First-principles data

monoclinic Ca2AlF8 (space group C2/m), sheared by +3% between the [100] and [010] axes | DFT-r2SCAN | softest optical mode frequency at q = 0 (negative if unstable): 100.3 cm-1
SnSe2 (space group R-3m), at 6 GPa | r2SCAN+rVV10 | softest optical mode frequency at q = 0 (negative if unstable): 117.0 cm-1
tetragonal Ag4SnSb (space group P4/mmm), biaxial ε_∥ = +0.5%, (110) plane | DFT-r2SCAN | softest optical mode frequency at q = 0 (negative if unstable): 39.17 cm-1
ZrO2 (space group P42/nmc), +1.5% shear strain between [100] and [001] | DFT-r2SCAN | softest optical mode frequency at q = 0 (negative if unstable): 104.0 cm-1 | κ_l,avg (300 K): 5.484 W/(m·K) | lattice thermal conductivity perpendicular to the c axis at room temperature: 6.135 W/(m·K) | lattice contribution to the c-axis thermal conductivity at room temperature: 4.183 W/(m·K) | mean phonon thermal conductivity κ_ph at room temperature, excluding phonon-isotope scattering: 5.503 W/(m·K); vs lab value: unstrained ZrO2 (P42/nmc): thermal conductivity 2.3 W/(m K) (TZP ceramic); unstrained ZrO2 (tetragonal, P42/nmc): thermal conductivity 2.5 W/(m K) (ceramic, 293 K, Y2O3-stabilised (Y-TZP))
cubic NbCu5 (space group F-43m) | DFT-PBEsol | softest optical mode frequency at q = 0 (negative if unstable): 84.56 cm-1
orthorhombic Nb3V2Cr (space group Cmmm), (001) biaxial strain, ε_∥ = +3.6%, ε_⊥ = 0 | DFT-r2SCAN | softest optical mode frequency at q = 0 (negative if unstable): 110.4 cm-1
monoclinic WAlO4 (space group C2/m), (001) biaxial strain, ε_∥ = +2%, ε_⊥ = 0 | DFT-PBEsol | softest optical mode frequency at q = 0 (negative if unstable): 147.2 cm-1
rhombohedral SbAsN6 (space group R3), uniaxially strained by +0.5% along [11-20] | DFT-PBEsol | softest optical mode frequency at q = 0 (negative if unstable): 121.2 cm-1